ωB97M-V//r2SCAN+rVV10 with a CCSD(T) cluster correction predicts that the ligand transfer F* + B(CH3)3 → CH3* + BF(CH3)2, which hands CH3 to a top Si atom (originally bonded to 3 O and 1 F) on amorphous SiO2 surface with an F coverage of 4.1 nm⁻² (1.45 nm² surface cell) (remark: not checked against measurements; one patch of a glass that a learned potential made; the surface is metastable, as it has a lower form) has a reactant adsorption energy before reaction (negative means binding) of -0.49 eV, an overall reaction energy, separated reactants to separated products of -0.14 eV, a reaction energy with products still adsorbed, relative to the separated reactants of -0.62 eV and a ΔE_des of the gaseous product of 0.48 eV.
RPBE//r2SCAN+rVV10 gives the reaction O-H* + SiCl4 → O-SiCl3* + HCl (first ligand exchange) on monoclinic HfO2(-111) hydroxylated to 2.3 terminal OH/nm² and 2.3 bridging OH/nm², with 2.3 H2O/nm² (1.31 nm² supercell) (remark: not checked against measurements; includes a rearrangement of the surface; other bonds change too; that state lies past the path's highest saddle) an E_ads before reaction (negative = bound) of 0.88 eV.
HSE06-D3(BJ)//r2SCAN+rVV10 predicts that the etch step *GaCl + Cl2(g) → *GaCl-Cl + Cl (on 1 As), where Cl is shared with Ga (Cl2 splitting its Cl-Cl bond; once the site has reacted with 1 Cl2) on clean GaAs(110) surface (1.35 nm² surface cell) (remark: not checked against measurements) has an E_ads of the reactant (negative if bound) of -0.46 eV and an E_rxn (product minus isolated reactants) of -2.12 eV.
rev-vdW-DF2//r2SCAN+rVV10 predicts that the ligand transfer O* + CCl4 → O-CCl3* + Cl*, which hands Cl to a top Y atom (originally bonded to 5 O) on clean bixbyite Y2O3(111) (1.94 nm² surface cell) (remark: not checked against measurements) has a reactant adsorption energy before reaction (negative means binding) of -0.86 eV.
HSE06-D3(BJ)//r2SCAN+rVV10 gives the reaction H2O → OH* + H* (dissociative adsorption) on bare WO3(001) in the monoclinic phase (1.08 nm² surface cell) (remark: not checked against measurements) a reactant adsorption energy (negative if bound) of -1.01 eV, an energy change on going from the separated reactants to the product of 0.33 eV and a reaction energy relative to the separated reactants, product at the best site found of 0.00 eV.
r2SCAN+rVV10 predicts that the ligand transfer F* + Ga(NMe2)3 → NMe2* + GaF(NMe2)2, which hands NMe2 to a top Si atom (originally bonded to 3 N and 1 F) on β-Si3N4(0001) surface terminated with 6.0 F and 6.0 NH per nm² (1.50 nm² surface cell) (remark: not checked against measurements) has a reactant adsorption energy before reaction (negative means binding) of -0.69 eV, an overall reaction energy, separated reactants to separated products of 0.25 eV, a reaction energy with products still adsorbed, relative to the separated reactants of -0.35 eV and a ΔE_des of the gaseous product of 0.60 eV.
r2SCAN+rVV10 gives the reaction N2H4(g) + CH3* → N2H3* + CH4(g) (exchange with a surface group; the molecule's H atom bonds to the surface group's C atom, and the rest of the molecule stays on the surface) at a surface Ga atom on otherwise H-covered GaN(0001) (H on three top atoms in four, a neighbouring Ga bears H, 1.05 nm² cell) (remark: not checked against measurements) a reactant adsorption energy (negative if bound) of -2.34 eV, a reaction energy ΔE, separated reactants → separated products of -1.55 eV, an energy change from separated reactants to products still adsorbed on the surface of -1.91 eV and an energy of desorption of the gaseous product of 0.36 eV.
rev-vdW-DF2//r2SCAN+rVV10 predicts that the reaction GeH3C4H9(g) → GeH2C4H9* + H* (dissociative adsorption) at neighbouring atoms of two dimers in one row (bare Si and bare Si) on pristine Si(001)(2×1) (2.36 nm² supercell) (remark: not checked against measurements) has an E_ads before reaction (negative = bound) of -0.78 eV.
HSE06-D3(BJ)//r2SCAN+rVV10 gives the reaction O-H* + WF6 → O-WF5* + HF (first ligand exchange) on 4H-SiC(0001) with every top Si atom capped by one OH (0.98 nm² surface cell) (remark: not checked against measurements; on the hexagonally stacked one of this polytype's two terraces; that state lies past the path's highest saddle) a reactant adsorption energy (negative if bound) of -0.20 eV.
RPBE//r2SCAN+rVV10 predicts that the reaction AsH2C(CH3)3(g) + Cl* → AsHC(CH3)3* + HCl(g) (exchange with a surface group; the molecule's H atom bonds to the surface group's Cl atom, and the rest of the molecule stays on the surface) at a surface Ga atom on GaP(001)-(2×4) with mixed dimers and no other adsorbates (H on an adjacent P atom, 2.36 nm² surface cell) (remark: not checked against measurements) has an E_ads before reaction (negative = bound) of -0.10 eV, an overall reaction energy ΔE (isolated reactants → isolated products) of 1.06 eV, a relative energy of the adsorbed product state before desorption (separated reactants = 0) of 0.91 eV and a volatile by-product desorption energy of 0.15 eV.
rev-vdW-DF2//r2SCAN+rVV10 gives the reaction RuCp2 → Ru(C5H5)* + C5H5* (dissociative adsorption) on uncovered Ir(111) surface (1.02 nm² surface cell) (remark: not checked against measurements) a reactant adsorption energy (negative if bound) of -0.70 eV.
RPBE//r2SCAN+rVV10 gives the ligand transfer F* + NbCl5 → Cl* + NbFCl4, which hands Cl to the added Zr atom (originally bonded to 6 F) on β-ZrF4(100) with one added ZrF4 unit (1.54 nm² cell) (remark: not checked against measurements) a reactant adsorption energy before reaction (negative means binding) of 1.12 eV, an overall reaction energy, separated reactants to separated products of 0.10 eV, a reaction energy with products still adsorbed, relative to the separated reactants of 0.29 eV and a ΔE_des of the gaseous product of -0.19 eV.
r2SCAN+rVV10 predicts that the reaction PH2C(CH3)3(g) → PHC(CH3)3* + H* (dissociative adsorption) at the two atoms of one dimer (bare Ge and bare Ge) on bare Ge(001)-2×1 surface (2.56 nm² surface cell) (remark: not checked against measurements) has a reactant adsorption energy (negative if bound) of -1.55 eV and an energy change on going from the separated reactants to the product of -1.75 eV.
RPBE//r2SCAN+rVV10 predicts that the ligand transfer F* + AlH(CH3)2 → H* + AlF(CH3)2, which hands H to a top Al atom (originally bonded to 2 O and 2 F) on fluorinated alpha-Al2O3(0001), 10.2 F/nm² (1.37 nm² surface cell) (remark: not checked against measurements; the starting site has a lower form) has a reactant adsorption energy before reaction (negative means binding) of -1.07 eV, an overall reaction energy, separated reactants to separated products of -0.28 eV, a reaction energy with products still adsorbed, relative to the separated reactants of -1.16 eV and a ΔE_des of the gaseous product of 0.88 eV.
HSE06-D3(BJ)//r2SCAN+rVV10 gives the reaction SiH(NMe2)3 → SiH(NMe2)2* + NMe2* (dissociative adsorption) on bare (10-10)-oriented wurtzite ZnO substrate (1.34 nm² surface cell) (remark: not checked against measurements) a reactant adsorption energy (negative if bound) of -2.43 eV, an energy change on going from the separated reactants to the product of -2.12 eV and a reaction energy relative to the separated reactants, product at the best site found of -2.65 eV.
r2SCAN+rVV10 predicts that the etch step CF4(g) → CF3 (on 1 C) + F (on 1 C) (CF4 breaking its C-F bond) on clean, unpassivated diamond(100) (2 × 1) with non-buckled dimers (1.01 nm² surface cell) (remark: not checked against measurements; r2SCAN+rVV10's magnetism here may be an artefact) has an E_ads of the reactant (negative if bound) of -0.25 eV and an E_rxn (product minus isolated reactants) of -2.29 eV.